1. Ge₅Te₆ in R3̄m: r²SCAN+rVV10 density of states at the Fermi level with spin-orbit coupling 0.46 per eV per atom
2. SrHfO3 in Imma, holes: r²SCAN + spin-orbit coupling Seebeck coefficient (1e+18 cm⁻³ doping, 300 K) 733 uV/K, Seebeck coefficient (1e+19 cm⁻³ doping, 300 K) 535 uV/K, Seebeck coefficient (1e+20 cm⁻³ doping, 300 K) 342 uV/K, Seebeck coefficient (1e+21 cm⁻³ doping, 300 K) 173 uV/K
3. Ca₅Si₂O₈(SO₄) (calcium sulfosilicate) in Pnma: HSE06 high-frequency relative permittivity 2.67, optical refractive index 1.63, birefringence 0.005, R (below E_g) 0.058, electronic polarisability 22.8 Å³ per formula unit; vs lab value: refractive index 1.64 (silicocarnotite type, at 589 nm, greatest principal value)
4. Ba4PtTi2O10 in Cmce, electrons: HSE06 + spin-orbit coupling Seebeck coefficient (1e+18 cm⁻³ doping, 300 K) -622 uV/K, Seebeck coefficient (1e+19 cm⁻³ doping, 300 K) -423 uV/K, Seebeck coefficient (1e+20 cm⁻³ doping, 300 K) -228 uV/K, Seebeck coefficient (1e+21 cm⁻³ doping, 300 K) -73 uV/K